{"compound": "C", "space_group": "Fd-3m", "system": "Na_{C} center, charge -2, spin 1/2, about C3v symmetry, nucleus: C with 4 C at 1.52 to 1.54 Å, 3.63 Å from the atom with the most spin, mean of 3 alike", "method": "r2SCAN on HSE06 geometries", "remark": "in a test radical the isotropic part was over 25% off the all-electron value", "¹³C Fermi contact term a [MHz]": 12.1, "b(¹³C) (where A∥ = a + 2b) [MHz]": 1.82}
{"compound": "bare Cu(100)", "system": "C atom (bonded to 3 F and C; one of 2 alike) of intact adsorbed hexafluoroacetylacetone (enol), coverage 0.99 per nm²", "method": "r2SCAN ΔSCF on r2SCAN+rVV10 geometries", "remark": "not checked against measurements", "core-level C 1s binding-energy shift (relative to C bonded to 3 F and C in gaseous Hhfac, a mean over 2 such atoms, after adding the adsorbate-free surface's work function) [eV]": -2.93, "initial-state part of the C 1s shift (relative to C bonded to 3 F and C in gaseous Hhfac, a mean over 2 such atoms, after adding the adsorbate-free surface's work function) [eV]": -0.60, "final-state (screening) part of the C 1s shift (relative to C bonded to 3 F and C in gaseous Hhfac, a mean over 2 such atoms, after adding the adsorbate-free surface's work function) [eV]": -2.33}
{"compound": "gas-phase reaction of the rhodium amidinate complex Rh(Me-amd)(CO)2 with atomic oxygen to form Rh(CH3NC(CH3)NCH2)(CO)2 and OH", "system": "Me-amd: N,N'-dimethylacetamidinate", "method": "ωB97M-V//ωB97X-D3(BJ)", "remark": "this method missed its lab check on activation energies", "activation enthalpy at 298 K relative to the separated reactants on the triplet surface [kJ mol⁻¹]": -47.4}
{"compound": "Al1 Mo3", "space_group": "Pm-3n", "system": "vacancy-mediated Bi diffusion, Mo-substitutional, in a pair with V_Mo, rich limits at Δμi = 0 or zero vacancy formation energy, whichever is reached first, without other compounds", "method": "optB86b-vdW on r2SCAN geometries", "remark": "the same calculation in r2SCAN missed its lab check; an upper bound; diffusion in real samples may be far faster", "activation energy of diffusion with equilibrium vacancies, Mo-rich [eV]": 5.15, "activation energy of diffusion with equilibrium vacancies, Al-rich [eV]": 4.85}
{"compound": "reaction Ir(hfac)* → Ir(CF3C(O)CC(CF3)O)* + H* on Ir(100)", "system": "hfac: hexafluoroacetylacetonate", "method": "optB88-vdW//rev-vdW-DF2", "remark": "this method puts whole depositions too far uphill", "reaction energy for separately adsorbed reactants and products [eV]": -0.29}
{"compound": "surface reaction Zn(Me-amd)(C2H5)* ⟶ Zn(Me-amd)* + C2H5* on a Ni(111) slab", "system": "Me-amd: N,N'-dimethylacetamidinate", "method": "optB88-vdW//rev-vdW-DF2", "remark": "this method puts whole depositions too far uphill", "reaction energy for separately adsorbed reactants and products [eV]": 0.16}
{"compound": "amorphous SiO2 with 1.4 free OH per nm²", "system": "etch step (*O)2SiF2 + Cl2(g) → (*O)SiClF2 + *OCl (Cl2 breaking the Si-O back bond; once the site has reacted with 1 HF), at the Si that starts bonded to F at 1.58, F at 1.58, O at 1.59 and O at 1.61 Å, whose 1.61 Å bond breaks, 1.45 nm² cell", "method": "HSE06-D3(BJ)//r2SCAN+rVV10 with a ωB97M-V cluster correction", "remark": "not checked against measurements; one patch of a glass that a learned potential made; one site of one small amorphous model; other bonds change too; the surface is metastable, as it has a lower form", "E_rxn (product minus isolated reactants) [eV]": 0.53}
{"compound": "In-Zn-O in the amorphous phase (In:Zn at. ratio 1:1)", "system": "In atom (bonded to 5 O; 2.59 Å from the defect) at interstitial H (charge -1; as a hydroxyl; nearest metals Zn at 2.5 Å, In at 2.6 Å, In at 2.8 Å, Zn at 2.8 Å and In at 3.5 Å)", "method": "r²SCAN", "remark": "such values missed their lab check, which had only other elements; a learned potential made the glass; it may ionize in a larger cell; metals trap two of the electrons, and in HSE06 such forms are almost never as stable as charge +1; includes a lasting rearrangement of the glass; the sign means little, as η is near 1", "¹¹⁵In quadrupolar coupling constant C_Q [MHz]": 204, "η (EFG)": 0.90}
{"compound": "Li2 Sn5", "space_group": "P4/mbm", "system": "r2SCAN lattice parameters and atomic positions", "method": "HSE06", "⟨vF⟩ [×10⁵ m/s]": 13.4}
{"compound": "hydroxylated β-Ga2O3(010) with a terminal-OH coverage of 5.8 per nm² and a bridging-OH coverage of 5.8 per nm²", "system": "reaction O-GaCl2* + H2O → O-GaCl(OH)* + HCl (co-reactant's ligand exchange; following O-H* + GaCl3 → O-GaCl2* + HCl; the grafted Ga is bonded to one O and two OH of the surface), surface cell area 1.37 nm²", "method": "transition-state theory on r2SCAN+rVV10", "remark": "this method missed its lab check on barriers; the barrier may be largely the molecule's release from another site; the saddle may be that of another motion", "log10 of the rate constant in s⁻¹ from the adsorbed state at 400 °C": 2.9}
{"compound": "amorphous phase of In-Ga-Zn-O with 3:1:1 cation stoichiometry", "system": "metal with a share of the trapped electrons at an O vacancy (charge 0)", "method": "LAK on r2SCAN geometries", "remark": "such values missed their lab check, which had only other elements; a learned potential made the glass; some sites may ionize in a larger cell; some sites aren't minima in HSE06; some sites include a lasting rearrangement of the glass", "average absolute ¹¹⁵In quadrupole coupling constant C_Q for the 8 sites where In is bonded to 5 O [MHz]": 155}
{"compound": "clean Si(100)-p(2×2) (buckled dimers) + 13.5 F/nm²", "system": "one impact of a neutral 5 eV Cl atom, normal incidence (θ = 0°), target point 0.1 Å from the highest Si atom, passing 1.30 Å from F 0.8 Å above the top and 1.50 Å from F 0.6 Å above the top, slab held at 0 K, depth below the uppermost host atom (negative values above it)", "method": "r2SCAN molecular dynamics", "remark": "one trajectory, not a mean", "projectile depth position (t = 116.3 fs) [Å]": -1.91, "projectile depth position (t = 158.7 fs) [Å]": -1.42, "projectile depth position (t = 201.5 fs) [Å]": -1.43, "projectile depth position (t = 242.1 fs) [Å]": -1.51}
{"compound": "clean GaN(10-10)", "system": "band of the symmetric C-H stretch of CH3 bonded to N (8 modes per cell) at the reacting site after the step Hf(NMe2)4 → Hf(NMe2)3* + NMe2*, 1.0 nm² supercell", "method": "r2SCAN+rVV10", "remark": "the product may have lower forms", "lowest harmonic frequency in the band [1/cm]": 2919, "harmonic wavenumber of the highest mode in the band [1/cm]": 2976, "band position in the harmonic approximation with the electric vector perpendicular to the surface [1/cm]": 2939, "harmonic vibrational wavenumber for polarisation in the surface plane [1/cm]": 2948}
{"compound": "Ga-Zn-O in the amorphous phase (Ga:Zn at. ratio 1:1)", "system": "Ga atom (with a share of the trapped electrons; neighbours O at 1.94, 1.95 and 1.95 Å; nearest metal Zn at 2.35 Å; 2.52 Å from the defect) at interstitial H (charge -1; as a hydroxyl; nearest metals Ga at 2.5 Å, Zn at 2.6 Å, Zn at 2.7 Å, Ga at 2.7 Å and Ga at 3.6 Å)", "method": "HSE06 ΔSCF on r2SCAN geometries", "remark": "not checked against measurements; a learned potential made the glass; metals trap two of the electrons; includes a lasting rearrangement of the glass; without the cell's charged background, about 0.2 eV higher per unit of positive charge", "Ga 2p core-level binding energy shift relative to the Ga average in the defect-free film [eV]": -0.16}
{"compound": "regular Si-Si bond with added H and F near the interface of nitrided SiO2 on Si(001)", "system": "located in Si, interface 1 at a distance of 1.2 Å", "method": "HSE06", "remark": "one site in one model; not checked against measurements", "ΔE_pass vs. H2 and F2 molecules, Fermi level at the Si midgap (exothermic < 0) [eV]": -3.79, "passivation reaction energy (negative if exothermic) from HF (Fermi level at mid-gap of Si) [eV]": -0.89}
{"compound": "the first intermediate in the aqueous cleavage of the Si-N bond of Si(NHSiH3)(NH2)2-NHSiH3 (a cluster model of silicon nitride) by H2PO4⁻", "system": "3 further explicit waters, etchant at 1 mol/L, associative path; at this point: adduct", "method": "ωB97M-V/SMD//B3LYP-D4", "Si–N(leaving group) Wiberg bond index": 0.72, "IAO net charge q(Si) of the central atom [e]": 1.71, "intrinsic atomic orbital (IAO) charge of the departing nitrogen [e]": -1.16, "Wiberg bond order (WBO) of the new silicon–oxygen bond": 0.51}
{"compound": "AlN(10-10) surface with each top-layer Al capped by one NH2 and each top-layer N by one H", "system": "band of the Al-N stretch of NH bonded to Al and Hf (one mode per cell) at the reacting site after the step N-H* + Hf(NMe2)4 → N-Hf(NMe2)3* + HNMe2, 0.9 nm² supercell", "method": "rev-vdW-DF2", "remark": "the product may have lower forms", "harmonic frequency ω [1/cm]": 797}
{"compound": "bare α-Al2O3(0001)", "system": "gain peak (mostly the antisymmetric deformation of CH3 bonded to N; the lower in wavenumber of 2 such) in the infrared difference spectrum (after less before, reacting groups only, field normal to the surface, 20 cm-1 line width) of the step SiMe2(NMe2)2 → SiMe2(NMe2)* + NMe2*, 1.4 nm² cell", "method": "r2SCAN+rVV10", "remark": "such values missed their lab check in r2SCAN+rVV10; other bonds also changed, which the equation doesn't show; the product may have lower forms", "harmonic frequency ω [1/cm]": 1459}
{"compound": "hexagonal La2O3", "space_group": "P-3m1", "system": "Sn on La's site, net spin 1 μB at charge -2 and 0 μB at charge -3", "method": "r²SCAN", "remark": "one charge is never the lowest (negative U); the same atoms are lower as another defect; such barriers missed their lab check, and real ones can be far lower", "classical electron trapping barrier from configuration-coordinate potential energy curves, defect charge -2 before capture [eV]": 0.02, "electron capture barrier from Marcus theory (initial charge state -2) [eV]": 0.01}
{"compound": "amorphous phase of In-Ga-Zn-O with 1:1:4 cation stoichiometry", "system": "Zn atom (bonded to 4 O at 1.93 to 2.08 Å), non-defective cell, melt-quench realization 5", "method": "LAK on r2SCAN geometries", "remark": "such values missed their lab check; a learned potential made the glass", "QCC C_Q for Zn-67 [MHz]": -17.2}
{"compound": "fluorinated monoclinic HfO2(001), with 7.6 bridging F per nm²", "system": "O atom (in C6H15O3Si; bonded to C and Si, and to Hf of the surface) of reacted Si(OEt)4 (split into C6H15O3Si (on Hf and O) and C2H5O (on Hf)), coverage 0.95 per nm²", "method": "r2SCAN ΔSCF on r2SCAN+rVV10 geometries", "remark": "its lab check passed, but had no case like this; one of several forms of this termination; the surface is metastable, as it has a lower form; other products may be lower", "O 1s BE (vs. E_vac of the adsorbate-free surface, one-point calibration to experiment) [eV]": 538.61, "XPS chemical shift of O 1s from the substrate component [eV]": 2.17, "ΔBE_initial(O 1s) vs. substrate peak [eV]": 1.16, "O 1s core-level shift from the substrate line (final-state part only) [eV]": 1.01}
{"compound": "Al1 Ru1", "space_group": "Pm-3m", "system": "randomly placed Zr atoms on Al sites, concentration 6% on the aluminum sublattice, 2.8 per 100 sites overall, frozen ions, orientationally averaged", "method": "PBEsol + Kubo-Greenwood", "residual resistivity ρ0 [micro-ohm cm]": 12.6, "specific residual resistivity of the defects ρ0/c [μΩ cm per % of sites]": 4.5}
{"compound": "[La(H2O)9]³⁺(aq) + SO4²⁻(aq) ⇌ [La(SO4)(H2O)8]⁺(aq) + H2O", "system": "ligand, in any protonation state: sulfate", "method": "PBE0-D3(BJ)/SMD//B3LYP-D4 with no outer waters", "remark": "the same calculation in ωB97M-V/SMD missed its lab check; the method's mean absolute error on like measurements is 10.0 log units", "base-10 logarithm of the binding constant K at 25 °C": 9.0}
{"compound": "2D PbSnS2 (SnS prototype), top Sn+S, bottom Pb+S", "system": "zero polar displacement, clamped to the polar-phase cell", "method": "r2SCAN+rVV10", "remark": "not checked against measurements", "energy difference ΔE relative to the polar phase [meV per 4-atom cell]": 36.00}
{"compound": "Sb substituting for Hf in free-standing monolayer 1T-HfS2", "method": "rev-vdW-DF2", "remark": "a lower bound, as the guest's own compounds aren't counted; not checked against measurements", "formation energy of the neutral defect (Hf-rich, Sb from solid Sb) [eV]": 4.81, "formation energy of the neutral defect (S-rich, Sb from solid Sb) [eV]": 0.10}
{"compound": "In-Ga-O in the amorphous phase (In:Ga at. ratio 1:2)", "system": "Ga atom (bonded to 5 O; 3.58 Å from the defect) at interstitial H (charge -1; as H on metal; nearest metals Ga at 1.7 Å, Ga at 1.9 Å, In at 3.3 Å, Ga at 3.4 Å and Ga at 3.4 Å)", "method": "LAK on r2SCAN geometries", "remark": "such values missed their lab check; a learned potential made the glass; usually not the lowest form at this charge", "⁷¹Ga quadrupole coupling C_Q (eQV_zz/h) [MHz]": 19.8}
{"compound": "hydroxylated (111) surface of bixbyite-type In2O3 with a bridging OH coverage of 3.4 nm⁻²", "system": "N atom (in C8H24N4Ta; bonded to 2 C and Ta) of the adsorbed product of the step O-H* + Ta(NMe2)5 → O-Ta(NMe2)4* + HNMe2, coverage 0.56 × 10¹⁴ cm⁻²", "method": "HSE06 ΔSCF on r2SCAN+rVV10 geometries", "remark": "its lab check passed, but had no case like this; the product may have lower forms", "N 1s BE (vs. E_vac of the adsorbate-free surface, one-point calibration to experiment) [eV]": 403.11}
{"compound": "substrate-free ZrO2 film 6 cation layers thick, cut parallel to the (001) plane of the monoclinic P21/c crystal", "system": "unpassivated slab, 2×1 in-plane supercell, 1 Mg in place of Zr and 1 missing O per 54 Å², dopants in the second cation plane", "method": "r2SCAN+rVV10", "remark": "not checked against measurements; the k-mesh can miss a band edge", "ionization energy of the surface near the dopants [eV]": 8.00, "far-side ionization potential (IP) [eV]": 8.12, "surface electron affinity on the side of the slab closer to the dopants [eV]": 3.68, "EEA at the face opposite the dopant side [eV]": 3.80, "theoretical band gap (counting any surface states) [eV]": 4.32}
{"compound": "the reaction ZrCpCl* → Zr(Cp)* + Cl* on Si-terminated ZrSi2(021) (axes c < a < b)", "method": "RPBE//rev-vdW-DF2", "remark": "this method puts whole depositions too far uphill", "reaction energy for separately adsorbed reactants and products [eV]": -0.24}
{"compound": "substrate-free Hf0.5Zr0.5O2 film 6 cation layers thick, cut parallel to the (-111) plane of the monoclinic P21/c crystal", "system": "Hf and Zr in alternate planes, with 2 H2O taken up on each face, doped with 1 Ti for Hf per 44 Å² cell, dopants in the second cation layer at the face with the higher vacuum level before doping", "method": "PBEsol on r2SCAN+rVV10 geometries", "remark": "not checked against measurements; sensitive to the arrangement of H", "ΔE_vac(doped) − ΔE_vac(undoped), both taken as the originally higher-E_vac face minus the originally lower one [eV]": 0.17}
{"compound": "oxidation of the Si–H bond in the silicon cluster model SiH(SiH3)F–H by peracetic acid in water", "system": "reactants plus 3 explicit H2O, etchant conc. 1 M, multistep oxidative route", "method": "PBE0-D3(BJ)/SMD//B3LYP-D4", "remark": "this method missed its lab check", "reactant-complex free energy at 25 °C, referenced to the free reactants [kJ mol⁻¹]": 23.3, "ΔG at 25 °C from the separated reactants to the first transition state (Si–O bond formation with hydrogen transfer) [kJ mol⁻¹]": 35.5, "free energy of the adduct intermediate relative to the isolated reactants at 25 °C [kJ mol⁻¹]": 34.0, "ΔG(TS2) vs. separated reactants (O–H formation, Si–H and O–O scission, H transfer, 25 °C) [kJ mol⁻¹]": 69.5, "G_rel of the product complex (25 °C, reference: infinitely separated reactants) [kJ mol⁻¹]": -418.0}
{"compound": "fluorinated monoclinic ZrO2(001), with 7.5 bridging F per nm², after replacing 5.6 O per nm² by 2 F each", "system": "1.07 nm² cell", "method": "r2SCAN+rVV10", "Bader charge averaged over added fluorine atoms that each bind 3 Zr and sit over 0.6 Å below one or more of those [e]": -0.79, "d_avg(F–Zr) for introduced F bound to 3 Zr (the highest of them more than 0.6 Å above that F) [Å]": 2.286}